Calculated properties

[r2SCAN] infinite-layer CuBaO2: E_f = -1.8 eV/atom